## amorphous Ta-Bi-Hf-Ti-O (cation ratio Ta:Bi:Hf:Ti = 47:19:18:16)
r2SCAN+rVV10 results
remark: a learned potential made the glass
harmonic specific heat at 100 K: 0.133 kJ/(kg K)
harmonic specific heat at 150 K: 0.192 kJ/(kg K)
harmonic specific heat at 200 K: 0.237 kJ/(kg K)
harmonic specific heat at 250 K: 0.272 kJ/(kg K)
harmonic specific heat at 300 K: 0.297 kJ/(kg K)
harmonic specific heat at 400 K: 0.331 kJ/(kg K)

## amorphous Zr-Ti-Sr-Si-O (cation ratio Zr:Ti:Sr:Si = 29:28:23:20)
r2SCAN+rVV10 results
remark: a learned potential made the glass
harmonic specific heat at 500 K: 0.641 kJ/(kg K)
harmonic specific heat at 600 K: 0.666 kJ/(kg K)

## amorphous Si66Al34 oxynitride with 60% N
r2SCAN+rVV10 results
remark: a learned potential made the glass
harmonic specific heat at 100 K: 0.191 kJ/(kg K)
harmonic specific heat at 150 K: 0.349 kJ/(kg K)
harmonic specific heat at 200 K: 0.493 kJ/(kg K)
harmonic specific heat at 250 K: 0.618 kJ/(kg K)
harmonic specific heat at 300 K: 0.722 kJ/(kg K)
harmonic specific heat at 400 K: 0.875 kJ/(kg K)

## amorphous C46Si35B11H8 at 2.698 g/cm³
r2SCAN+rVV10 results
remark: a learned potential made the glass
harmonic specific heat at 500 K: 1.12 kJ/(kg K)
harmonic specific heat at 600 K: 1.21 kJ/(kg K)

## amorphous Si51H49 at 1.760 g/cm³
r2SCAN+rVV10 results
remark: a learned potential made the glass
harmonic specific heat at 500 K: 1.23 kJ/(kg K)
harmonic specific heat at 600 K: 1.30 kJ/(kg K)

## amorphous germanium-tellurium-selenium (44 at.% Ge, 12 at.% Te and 44 at.% Se)
r2SCAN+rVV10 results
remark: a learned potential made the glass
harmonic specific heat at 100 K: 0.217 kJ/(kg K)
harmonic specific heat at 150 K: 0.256 kJ/(kg K)
harmonic specific heat at 200 K: 0.275 kJ/(kg K)
harmonic specific heat at 250 K: 0.284 kJ/(kg K)
harmonic specific heat at 300 K: 0.290 kJ/(kg K)
harmonic specific heat at 400 K: 0.296 kJ/(kg K)

## amorphous Si-B-Mg-O (cation ratio Si:B:Mg = 68:22:10)
r2SCAN+rVV10 results
remark: a learned potential made the glass; the cells have voids
harmonic specific heat at 500 K: 1.02 kJ/(kg K)
harmonic specific heat at 600 K: 1.09 kJ/(kg K)

## amorphous zirconium-tungsten-silicon (67 at.% Zr, 28 at.% W and 5 at.% Si)
r²SCAN results
remark: a learned potential made the glass
harmonic specific heat at 500 K: 0.215 kJ/(kg K)
harmonic specific heat at 600 K: 0.216 kJ/(kg K)

## amorphous Ta74Mg19Al7 oxide
r2SCAN+rVV10 results
remark: a learned potential made the glass
harmonic specific heat at 500 K: 0.393 kJ/(kg K)
harmonic specific heat at 600 K: 0.408 kJ/(kg K)

## amorphous Ta-Ti-Ge-Hf-O (cation ratio Ta:Ti:Ge:Hf = 67:13:12:8)
r2SCAN+rVV10 results
remark: a learned potential made the glass
harmonic specific heat at 500 K: 0.389 kJ/(kg K)
harmonic specific heat at 600 K: 0.404 kJ/(kg K)

## amorphous iron-cobalt-boron (43 at.% Fe, 32 at.% Co and 25 at.% B)
r²SCAN results
remark: a learned potential made the glass
harmonic specific heat at 100 K: 0.227 kJ/(kg K)
harmonic specific heat at 150 K: 0.331 kJ/(kg K)
harmonic specific heat at 200 K: 0.396 kJ/(kg K)
harmonic specific heat at 250 K: 0.438 kJ/(kg K)
harmonic specific heat at 300 K: 0.466 kJ/(kg K)
harmonic specific heat at 400 K: 0.498 kJ/(kg K)

## amorphous Ni3B2
r²SCAN results
remark: a learned potential made the glass
harmonic specific heat at 100 K: 0.223 kJ/(kg K)
harmonic specific heat at 150 K: 0.334 kJ/(kg K)
harmonic specific heat at 200 K: 0.411 kJ/(kg K)
harmonic specific heat at 250 K: 0.465 kJ/(kg K)
harmonic specific heat at 300 K: 0.503 kJ/(kg K)
harmonic specific heat at 400 K: 0.550 kJ/(kg K)

## amorphous Si63Al16B14Zr7 oxide
r2SCAN+rVV10 results
remark: a learned potential made the glass
harmonic specific heat at 100 K: 0.265 kJ/(kg K)
harmonic specific heat at 150 K: 0.408 kJ/(kg K)
harmonic specific heat at 200 K: 0.529 kJ/(kg K)
harmonic specific heat at 250 K: 0.630 kJ/(kg K)
harmonic specific heat at 300 K: 0.715 kJ/(kg K)
harmonic specific heat at 400 K: 0.846 kJ/(kg K)

## amorphous Ti60Si40
r²SCAN results
remark: a learned potential made the glass
harmonic specific heat at 100 K: 0.259 kJ/(kg K)
harmonic specific heat at 150 K: 0.390 kJ/(kg K)
harmonic specific heat at 200 K: 0.469 kJ/(kg K)
harmonic specific heat at 250 K: 0.516 kJ/(kg K)
harmonic specific heat at 300 K: 0.545 kJ/(kg K)
harmonic specific heat at 400 K: 0.577 kJ/(kg K)

## amorphous Ge-doped In2O3 (13 cation % Ge)
r2SCAN+rVV10 results
remark: a learned potential made the glass
harmonic specific heat at 500 K: 0.431 kJ/(kg K)
harmonic specific heat at 600 K: 0.443 kJ/(kg K)

## amorphous silicon-carbon-oxygen (64 at.% Si, 29 at.% C and 7 at.% O, ρ = 2.610 g/cm³)
r2SCAN+rVV10 results
remark: a learned potential made the glass
harmonic specific heat at 100 K: 0.222 kJ/(kg K)
harmonic specific heat at 150 K: 0.394 kJ/(kg K)
harmonic specific heat at 200 K: 0.539 kJ/(kg K)
harmonic specific heat at 250 K: 0.654 kJ/(kg K)
harmonic specific heat at 300 K: 0.743 kJ/(kg K)
harmonic specific heat at 400 K: 0.864 kJ/(kg K)

## amorphous germanium-antimony-tellurium-sulfur (24 at.% Ge, 8 at.% Sb, 18 at.% Te and 50 at.% S)
r2SCAN+rVV10 results
remark: a learned potential made the glass
harmonic specific heat at 500 K: 0.364 kJ/(kg K)
harmonic specific heat at 600 K: 0.368 kJ/(kg K)

## amorphous cobalt-boron-carbon (70 at.% Co, 23 at.% B and 7 at.% C)
r²SCAN results
remark: a learned potential made the glass
harmonic specific heat at 500 K: 0.519 kJ/(kg K)
harmonic specific heat at 600 K: 0.531 kJ/(kg K)

## amorphous Y-doped SiO2 (11 cation % Y)
r2SCAN+rVV10 results
remark: a learned potential made the glass; the cells have voids
harmonic specific heat at 100 K: 0.252 kJ/(kg K)
harmonic specific heat at 150 K: 0.389 kJ/(kg K)
harmonic specific heat at 200 K: 0.504 kJ/(kg K)
harmonic specific heat at 250 K: 0.600 kJ/(kg K)
harmonic specific heat at 300 K: 0.680 kJ/(kg K)
harmonic specific heat at 400 K: 0.802 kJ/(kg K)

## a-Si43C36H21 (at.%, 2.448 g/cc)
r2SCAN+rVV10 results
remark: a learned potential made the glass
harmonic specific heat at 100 K: 0.185 kJ/(kg K)
harmonic specific heat at 150 K: 0.360 kJ/(kg K)
harmonic specific heat at 200 K: 0.529 kJ/(kg K)
harmonic specific heat at 250 K: 0.679 kJ/(kg K)
harmonic specific heat at 300 K: 0.806 kJ/(kg K)
harmonic specific heat at 400 K: 0.992 kJ/(kg K)

## amorphous Zn50Ga23Sn15W12 oxide
r2SCAN+rVV10 results
remark: a learned potential made the glass
harmonic specific heat at 100 K: 0.195 kJ/(kg K)
harmonic specific heat at 150 K: 0.278 kJ/(kg K)
harmonic specific heat at 200 K: 0.342 kJ/(kg K)
harmonic specific heat at 250 K: 0.389 kJ/(kg K)
harmonic specific heat at 300 K: 0.424 kJ/(kg K)
harmonic specific heat at 400 K: 0.469 kJ/(kg K)

## amorphous germanium-silicon-antimony-tellurium (24 at.% Ge, 16 at.% Si, 15 at.% Sb and 45 at.% Te)
r2SCAN+rVV10 results
remark: a learned potential made the glass
harmonic specific heat at 100 K: 0.182 kJ/(kg K)
harmonic specific heat at 150 K: 0.212 kJ/(kg K)
harmonic specific heat at 200 K: 0.227 kJ/(kg K)
harmonic specific heat at 250 K: 0.236 kJ/(kg K)
harmonic specific heat at 300 K: 0.241 kJ/(kg K)
harmonic specific heat at 400 K: 0.247 kJ/(kg K)

## amorphous tungsten-silicon (61 at.% W and 39 at.% Si)
r²SCAN results
remark: a learned potential made the glass
harmonic specific heat at 500 K: 0.195 kJ/(kg K)
harmonic specific heat at 600 K: 0.197 kJ/(kg K)

## amorphous Si/Sn-doped In2O3 (10 cation % Si and 6 cation % Sn)
r2SCAN+rVV10 results
remark: a learned potential made the glass
harmonic specific heat at 100 K: 0.170 kJ/(kg K)
harmonic specific heat at 150 K: 0.245 kJ/(kg K)
harmonic specific heat at 200 K: 0.303 kJ/(kg K)
harmonic specific heat at 250 K: 0.345 kJ/(kg K)
harmonic specific heat at 300 K: 0.376 kJ/(kg K)
harmonic specific heat at 400 K: 0.416 kJ/(kg K)